Calculated properties

Q: What does r2SCAN+rVV10 give for RbGeCl2F [P21/m]?
A: The net spin moment is 0.0 μB/atom.

Task: estimate the r2SCAN+rVV10 result for Au2Cs5Cl3 [P2/m, monoclinic].
Answer: net spin moment 0.0 μB/atom

Task: estimate the r²SCAN result for Pb2K2O3 [I2_13, cubic].
Answer: net spin moment 0.0 μB/atom

Task: estimate the r²SCAN result for PbAu3AcRa [P3m1, trigonal].
Answer: net spin moment 0.0 μB/atom

Q: What does HSE06 give for TlSbO3 [R-3, rhombohedral]?
A: The net spin moment is 0.0 μB/atom.

Task: estimate the r²SCAN result for InPb3S3Br [P3m1, trigonal].
Answer: net spin moment 0.0 μB/atom

Q: What does r2SCAN+rVV10 give for Cs2CuVS4 [Fddd]?
A: The net spin moment is 0.0 μB/atom.

Task: estimate the r²SCAN result for ThCr2Si2-type Ir2YbSi2 (remark: the magnetic order is undecided).
Answer: net spin moment 0.1 μB/atom

Task: estimate the r2SCAN+rVV10 result for Bi2PbSe4 [R-3m, rhombohedral].
Answer: net spin moment 0.0 μB/atom

Q: What does PBEsol give for IrRhNi [Imm2, orthorhombic]?
A: The net spin moment is 0.0 μB/atom.

Task: estimate the r²SCAN result for Al2GaLi3O6 [Pna2_1, orthorhombic].
Answer: net spin moment 0.0 μB/atom

Q: What does r2SCAN+rVV10 give for TaHg4Cl6 [P-31m, trigonal]?
A: The net spin moment is 0.0 μB/atom.

Task: estimate the r2SCAN+rVV10 result for LiAlS2 [I-42d].
Answer: net spin moment 0.0 μB/atom

Q: What does r2SCAN+rVV10 give for Mn4Se3S [R-3m, rhombohedral]?
A: The net spin moment is 0.0 μB/atom.

Q: What does r²SCAN give for LiPO2F2 [C2/m, monoclinic]?
A: The net spin moment is 0.0 μB/atom.

Task: estimate the r2SCAN+rVV10 result for PtRb2S2 [Immm, orthorhombic].
Answer: net spin moment 0.0 μB/atom